First-principles data

triclinic CsSi₄(SeH)₃Se₇ (P1, triclinic) by r2SCAN+rVV10 => K0 11 GPa
orthorhombic MgAgZn (Imma, orthorhombic) by DFT-r2SCAN => D_calc 6.29 g/cm^3, E_coh per atom 2.19 eV atom⁻¹, DOS(EF) 0.254 per eV per atom
triclinic Bi₈GaB₂₃S₄₈ (P1, triclinic) by r2SCAN+rVV10 => D_calc 3.38 g/cm^3, ΔE vs. competing phases 30 meV/atom, E_coh per atom 4.40 eV atom⁻¹
orthorhombic Sr₅Pb₃TeBr₁₄ (Imm2, orthorhombic) by HSE06+D3 => average volume per atom 29.9 A^3/atom